First-principles data

AlHO5S (space group No. 15), CB electrons
functional: r2SCAN+SOC
Seebeck coefficient at 600 K (doping 1e+18 per cm³): -492 μV/K
Seebeck coefficient at 600 K (doping 1e+19 per cm³): -297 μV/K
Seebeck coefficient at 600 K (doping 1e+20 per cm³): -123 μV/K

AsO5ScSr (space group No. 15), CB electrons
functional: r2SCAN+SOC
Seebeck coefficient at 600 K (doping 1e+18 per cm³): -499 μV/K
Seebeck coefficient at 600 K (doping 1e+19 per cm³): -304 μV/K
Seebeck coefficient at 600 K (doping 1e+20 per cm³): -129 μV/K

SbS2 (space group C2/m), electrons
functional: r2SCAN+SOC
remark: The undoped crystal's own electrons and holes change the coefficient by 10 μV/K or more up to 10¹⁸ per cm³ at 900 K, and the second set's often at heavier doping and lower temperature too. Those values hang on the gap, and on giving electrons and holes the same relaxation time. r2SCAN usually makes a gap too narrow. HSE06 gives these bands a gap of 1.34 eV
Seebeck coefficient at 600 K (doping 1e+18 per cm³): -599 μV/K
Seebeck coefficient at 600 K (doping 1e+19 per cm³): -403 μV/K
Seebeck coefficient at 600 K (doping 1e+20 per cm³): -221 μV/K
Seebeck coefficient at 600 K (doping 1e+21 per cm³): -83 μV/K

Au2BaSe2 (space group No. 141), holes
functional: HSE06+SOC
Seebeck coefficient at 600 K (doping 1e+18 per cm³): 646 μV/K
Seebeck coefficient at 600 K (doping 1e+19 per cm³): 448 μV/K
Seebeck coefficient at 600 K (doping 1e+20 per cm³): 254 μV/K
Seebeck coefficient at 600 K (doping 1e+21 per cm³): 86 μV/K

Ba2Ca2OP2 (space group No. 139), holes
functional: HSE06+SOC
Seebeck coefficient at 600 K (doping 1e+18 per cm³): 530 μV/K
Seebeck coefficient at 600 K (doping 1e+19 per cm³): 336 μV/K
Seebeck coefficient at 600 K (doping 1e+20 per cm³): 169 μV/K
Seebeck coefficient at 600 K (doping 1e+21 per cm³): 70 μV/K

BaBe2O7Si2 (space group No. 31), holes
functional: r2SCAN+SOC
remark: The holes are so heavy that they may hop rather than move in bands, which the calculation assumes
Seebeck coefficient at 600 K (doping 1e+18 per cm³): 835 μV/K
Seebeck coefficient at 600 K (doping 1e+19 per cm³): 637 μV/K
Seebeck coefficient at 600 K (doping 1e+20 per cm³): 438 μV/K
Seebeck coefficient at 600 K (doping 1e+21 per cm³): 243 μV/K

ZrNiSi (space group Pnma), electrons
functional: r2SCAN+SOC
remark: The undoped crystal's own electrons and holes change the coefficient by 10 μV/K or more up to 10²¹ per cm³ at 300 K, up to 10²¹ at 600 K and up to 10²¹ at 900 K, and the second set's often at heavier doping and lower temperature too. Those values hang on the overlap, and on giving electrons and holes the same relaxation time. HSE06 gives these bands no gap
Seebeck coefficient at 600 K (doping 1e+18 per cm³): -54 μV/K
Seebeck coefficient at 600 K (doping 1e+19 per cm³): -54 μV/K
Seebeck coefficient at 600 K (doping 1e+20 per cm³): -60 μV/K
Seebeck coefficient at 600 K (doping 1e+21 per cm³): -83 μV/K

disodium tin trioxide (space group No. 15), CB electrons
functional: HSE06+SOC
Seebeck coefficient at 600 K (doping 1e+18 per cm³): -448 μV/K
Seebeck coefficient at 600 K (doping 1e+19 per cm³): -255 μV/K
Seebeck coefficient at 600 K (doping 1e+20 per cm³): -95 μV/K

Ba2BiInO6 (space group No. 225), holes
functional: HSE06+SOC
Seebeck coefficient at 600 K (doping 1e+18 per cm³): 769 μV/K
Seebeck coefficient at 600 K (doping 1e+19 per cm³): 572 μV/K
Seebeck coefficient at 600 K (doping 1e+20 per cm³): 376 μV/K
Seebeck coefficient at 600 K (doping 1e+21 per cm³): 194 μV/K

CdHg2MgS4 (space group No. 121), holes
functional: HSE06+SOC
Seebeck coefficient at 600 K (doping 1e+18 per cm³): 687 μV/K
Seebeck coefficient at 600 K (doping 1e+19 per cm³): 489 μV/K
Seebeck coefficient at 600 K (doping 1e+20 per cm³): 296 μV/K
Seebeck coefficient at 600 K (doping 1e+21 per cm³): 129 μV/K

LiSr2ReO6 (space group I4/m), electrons
functional: r2SCAN+SOC
Seebeck coefficient at 600 K (doping 1e+18 per cm³): -711 μV/K
Seebeck coefficient at 600 K (doping 1e+19 per cm³): -513 μV/K
Seebeck coefficient at 600 K (doping 1e+20 per cm³): -318 μV/K
Seebeck coefficient at 600 K (doping 1e+21 per cm³): -144 μV/K

MoZn7 (space group No. 225), holes
functional: HSE06+SOC
Seebeck coefficient at 600 K (doping 1e+18 per cm³): 3 μV/K
Seebeck coefficient at 600 K (doping 1e+19 per cm³): 3 μV/K
Seebeck coefficient at 600 K (doping 1e+20 per cm³): 3 μV/K
Seebeck coefficient at 600 K (doping 1e+21 per cm³): 3 μV/K

Ge2K2O6Zn (space group No. 20), holes
functional: HSE06+SOC
Seebeck coefficient at 600 K (doping 1e+18 per cm³): 742 μV/K
Seebeck coefficient at 600 K (doping 1e+19 per cm³): 544 μV/K
Seebeck coefficient at 600 K (doping 1e+20 per cm³): 348 μV/K
Seebeck coefficient at 600 K (doping 1e+21 per cm³): 163 μV/K

indium orthoniobate (space group No. 12), CB electrons
functional: r2SCAN+SOC
Seebeck coefficient at 600 K (doping 1e+18 per cm³): -780 μV/K
Seebeck coefficient at 600 K (doping 1e+19 per cm³): -582 μV/K
Seebeck coefficient at 600 K (doping 1e+20 per cm³): -383 μV/K
Seebeck coefficient at 600 K (doping 1e+21 per cm³): -184 μV/K

Sr2Sn(Se4)(OH)6·6H2O (space group P-1), electrons
functional: HSE06+SOC
Seebeck coefficient at 600 K (doping 1e+18 per cm³): -578 μV/K
Seebeck coefficient at 600 K (doping 1e+19 per cm³): -379 μV/K
Seebeck coefficient at 600 K (doping 1e+20 per cm³): -185 μV/K
Seebeck coefficient at 600 K (doping 1e+21 per cm³): -33 μV/K

4H-SnSe2 (space group P63mc), electrons
functional: HSE06+SOC
Seebeck coefficient at 600 K (doping 1e+18 per cm³): -541 μV/K
Seebeck coefficient at 600 K (doping 1e+19 per cm³): -344 μV/K
Seebeck coefficient at 600 K (doping 1e+20 per cm³): -163 μV/K
Seebeck coefficient at 600 K (doping 1e+21 per cm³): -54 μV/K